Computed values

Crystal & Method & Remark & Result \\
\hline
Al3Sc(111) deposited on Ti-terminated Ti2GaC(0001) & r²SCAN+rVV10 & - & ideal work of separation 3.67 J/m²; adhesion energy Wad (capped at twice the metal's surface energy) 3.00 J/m²; Young's contact angle 0 °; interfacial distance 2.46 Å \\
Ta5Ge3(110)/ThN(110) stack & r²SCAN+rVV10 & - & ideal work of separation 3.44 J/m²; shortest distance across the interface 2.03 Å; work function difference (Ta5Ge3 minus ThN) 1.10 eV \\
Pm-3m LaSn3(100) on Cmcm ZrSi2(010) & r²SCAN+rVV10 & - & ideal work of separation 2.18 J/m²; shortest distance across the interface 2.76 Å; work function difference (LaSn3 minus ZrSi2) 0.20 eV \\
Ir(001) deposited on β-gallia-structured Al2O3(100) & r²SCAN+rVV10 & this method failed a lab check: a work of adhesion's change between two substrates & ideal work of separation 0.82 J/m²; adhesion energy Wad (capped at twice the metal's surface energy) 0.82 J/m²; Young's contact angle 140 ° \\
TaRu(101)/Pt5Se4(10-2) stack & r²SCAN+rVV10 & - & ideal work of separation 2.77 J/m²; shortest distance across the interface 2.48 Å; work function difference (TaRu minus Pt5Se4) -0.65 eV \\
Be(0001) deposited on C54-structured TiSi2(001) & r²SCAN+rVV10 & this method failed its lab check & ideal work of separation 2.84 J/m²; adhesion energy Wad (capped at twice the metal's surface energy) 2.84 J/m²; Young's contact angle 65 ° \\
La(001) deposited on Al-terminated Ti2AlC(0001) & r²SCAN+rVV10 & - & ideal work of separation 2.17 J/m²; adhesion energy Wad (capped at twice the metal's surface energy) 1.68 J/m²; Young's contact angle 0 °; interfacial distance 2.38 Å \\
CuZn(110) on Y2Si2O7(110) (thortveitite structure) & r²SCAN+rVV10 & this method failed a lab check: a work of adhesion's change between two substrates & ideal work of separation 0.82 J/m²; adhesion energy Wad (capped at twice the metal's surface energy) 0.82 J/m²; Young's contact angle 119 ° \\